With r²SCAN, we obtain for Ni7Al (space group I4/mmm) (-1.5% biaxial strain in the (100) plane) a magnetic moment of 0.5 μB/atom.
With SCAN+rVV10, we obtain for GdScO$_2$ (space group R$\bar{3}$m) (at a pressure of 12 GPa) a magnetic moment of 1.8 μB/atom.